Computed values

TiV2C3 [P21/m] | PBEsol | magnetic moment per atom 0.00 μB per atom
Ga16W2O24Se3S [Pm] | HSE06+D3 | magnetic moment per atom 0.00 μB per atom
Ag7CuI8 [F-43m] | r2SCAN+rVV10 | magnetic moment per atom 0.00 μB per atom
KTa2RuSe3 [P21/m] | vdW-DF3-opt2 | magnetic moment per atom 0.00 μB per atom
FeCoNi2 [P42/mmc] | r²SCAN | magnetic moment per atom 1.50 μB per atom
V2O5 [P42/m] | r2SCAN+U | magnetic moment per atom 0.00 μB per atom
Cs4Ge3Si [P-43n] | r²SCAN | magnetic moment per atom 0.00 μB per atom
Ba2WO5 [Pca21] | r²SCAN | magnetic moment per atom 0.00 μB per atom
SrSm2Se4 [I-42d] | HSEsol (remark: 4f moments left out) | magnetic moment per atom 0.00 μB per atom
BaCaNb2O6 [Pmn21] | r²SCAN | magnetic moment per atom 0.00 μB per atom
BeVF4 [Cmcm] | r2SCAN+rVV10 | magnetic moment per atom 0.00 μB per atom
InGa4N5 [P21] | HSE06 | magnetic moment per atom 0.00 μB per atom